DFT results

Task: estimate the r2SCAN+SOC result for a neutral In self-interstitial (In_i) in LaAgIn5 (P4/mmm, #123) (simulation box of 28 atoms).
Answer: DOS within ~0.4 eV of E_F 0.420 states/eV per atom

Task: estimate the rev-vdW-DF2 result for rock salt zirconium(III) nitride (Fm-3m, #225).
Answer: DOS within ~0.4 eV of E_F 0.325 states/eV per atom

Q: What does DFT-r2SCAN give for Sc8C3O (R-3m, #166)?
A: The DOS within ~0.4 eV of E_F is 0.592 states/eV per atom.

Q: What does optB88-vdW give for ordered Ti5Ta0.5Nb0.5Sb2 (I-42m, #121)?
A: The DOS within ~0.4 eV of E_F is 1.413 states/eV per atom.

Q: What does r2SCAN+D3(BJ) give for a neutral Sb vacancy (site 2 of 2) in La8Sb5Te (I-4) (28-atom cell)?
A: The DOS within ~0.4 eV of E_F is 0.969 states/eV per atom.

Task: estimate the DFT-HSE06 result for neutral Hf on the Ga site (Hf_Ga) in LaHfAu2Ga2 (Amm2, #38) (simulation box of 24 atoms).
Answer: DOS within ~0.4 eV of E_F 0.475 states/eV per atom

Task: estimate the mBEEF result for neutral Ag on the Ba site (Ag_Ba) in BaAgO2 (P4/mmm, #123) (simulation box of 32 atoms).
Answer: DOS within ~0.4 eV of E_F 0.258 states/eV per atom

Task: estimate the HSE12s result for Zr substituting for Nb (site 1 of 5) in Nb14ZnSn (P4/mmm) (1 in 28).
Answer: DOS within ~0.4 eV of E_F 0.896 states/eV per atom

Q: What does DFT-PBEsol give for Be substituting for Ir in IrO2 (P42/mnm) (1 in 8)?
A: The DOS within ~0.4 eV of E_F is 0.432 states/eV per atom.

Task: estimate the WC result for Nb5Se4 (I4/m, #87).
Answer: DOS within ~0.4 eV of E_F 0.550 states/eV per atom

Q: What does DFT (LDA) give for Cs2IrCl4IBr (I4mm, #107)?
A: The DOS within ~0.4 eV of E_F is 0.798 states/eV per atom, the degree of spin polarisation around E_F is -16.75 % and the highest spin magnetic moment among all atomic sites is 0.476 μ_B.

Task: estimate the DFT (LDA) result for Sb substituting for In (site 1 of 2) in In3Te4 (R-3m) (1 in 12).
Answer: DOS within ~0.4 eV of E_F 0.292 states/eV per atom

Task: estimate the DFT-r2SCAN result for Tl substituting for In in InGaSn2 (P4/mmm) (1 in 8) (remark: doubtful: the cells may differ in a second way, such as a distortion that only some of them made, so their differences needn't come from the stated change).
Answer: DOS within ~0.4 eV of E_F 0.456 states/eV per atom

Q: What does r2SCAN+rVV10 give for TaNi14Ga (P4/mmm)?
A: The DOS within ~0.4 eV of E_F is 0.950 states/eV per atom, the degree of spin polarisation around E_F is -65.44 % and the highest spin magnetic moment among all atomic sites is 0.979 μ_B.

Task: estimate the DFT-r2SCAN result for neutral Sc on the Pt site (Sc_Pt) (site 2 of 3) in La2ScPt4Ga3 (P-4m2, #115) (simulation box of 30 atoms).
Answer: DOS within ~0.4 eV of E_F 0.637 states/eV per atom

Q: What does HSEsol give for Rh5NiIn6 (P2/m)?
A: The DOS within ~0.4 eV of E_F is 0.288 states/eV per atom.

Q: What does DFT-r2SCAN give for a Co-for-Hf substitution (Co_Hf) (10-fold site) in Hf3Te2 (I4/mmm, #139) (1 of 15 replaced)?
A: The DOS within ~0.4 eV of E_F is 0.438 states/eV per atom, the degree of spin polarisation around E_F is 3.18 %, the net spin magnetisation per cell is 2.26 μ_B and the highest spin magnetic moment among all atomic sites is 1.934 μ_B.

Q: What does DFT (LDA) give for alpha-ferrous molybdate?
A: The DOS within ~0.4 eV of E_F is 0.402 states/eV per atom, the degree of spin polarisation around E_F is -99.47 % and the highest spin magnetic moment among all atomic sites is 3.527 μ_B.

Q: What does r2SCAN+rVV10 give for a vanadium-for-Zr substitution in ZrNiCu4 (F-43m, #216) (with 25% vanadium)?
A: The DOS within ~0.4 eV of E_F is 0.517 states/eV per atom.

Q: What does vdW-DF2 give for NbCoB2 (Pnma)?
A: The DOS within ~0.4 eV of E_F is 0.544 states/eV per atom.

Task: estimate the BEEF-vdW result for SnReS3Se (C2/m).
Answer: DOS within ~0.4 eV of E_F 0.289 states/eV per atom

Task: estimate the DFT-HSE06 result for a S-for-Br substitution (S_Br) in WOBr2I2 (C2/m, #12) (1 of 10 replaced).
Answer: DOS within ~0.4 eV of E_F 0.166 states/eV per atom

Q: What does AM05 give for Ir4Ni5 (I4/mmm, #139)?
A: The DOS within ~0.4 eV of E_F is 1.491 states/eV per atom.

Q: What does BEEF-vdW give for InHfZr4N4 (Cm, #8)?
A: The DOS within ~0.4 eV of E_F is 0.547 states/eV per atom and the mixing energy relative to InHf5N4 and InZr5N4 in the C2/m structure is -5.888 meV atom⁻¹.

Task: estimate the DFT-PBEsol result for Al substituting for Co in NpCo2Si2 (I4/mmm) (25% Al) (remark: not the ground state).
Answer: DOS within ~0.4 eV of E_F 1.615 states/eV per atom, degree of spin polarisation around E_F 60.29 %, net spin magnetisation per cell 6.816 μ_B and highest spin magnetic moment among all atomic sites 3.134 μ_B

Task: estimate the rVV10 result for a S-for-Se substitution (S_Se) (site 2 of 4) in Mo3VSe8 (Pmm2, #25) (with 3.12% sulfur).
Answer: DOS within ~0.4 eV of E_F 0.386 states/eV per atom

Task: estimate the WC result for a Zn-for-Pd substitution (Zn_Pd) in Ti6PdAu (Pm-3, #200) (1 of 4 replaced).
Answer: DOS within ~0.4 eV of E_F 1.220 states/eV per atom

Q: What does DFT-r2SCAN give for neutral Cu on the Te site (Cu_Te) (next to 3 Ag, 2 Sn and 1 Te) in AgCuSnTe3 (P2_1/m, #11) (simulation box of 24 atoms) (remark: doubtful: the cells may differ in a second way, such as a distortion that only some of them made, so their differences needn't come from the stated change)?
A: The DOS within ~0.4 eV of E_F is 0.414 states/eV per atom.

Task: estimate the DFT-r2SCAN result for an Ir-for-Co substitution (Ir_Co) (site 1 of 3) in Rh2Co5 (R-3m, #166) (with 5% iridium).
Answer: DOS within ~0.4 eV of E_F 0.950 states/eV per atom, degree of spin polarisation around E_F -59.66 %, net spin magnetisation per cell 42.67 μ_B and highest spin magnetic moment among all atomic sites 2.096 μ_B

Task: estimate the vdW-DF3-opt1 result for RhPd2Cu5 (I4/mmm).
Answer: DOS within ~0.4 eV of E_F 0.931 states/eV per atom

Q: What does DFT (LDA) give for ordered Co3Al2.5Ga1.5 (Pm, #6)?
A: The DOS within ~0.4 eV of E_F is 0.716 states/eV per atom.

Task: estimate the HISS result for a neutral missing In atom (v_In) (4-fold site) in RhIn2S4 (Imma, #74) (simulation box of 28 atoms).
Answer: DOS within ~0.4 eV of E_F 0.121 states/eV per atom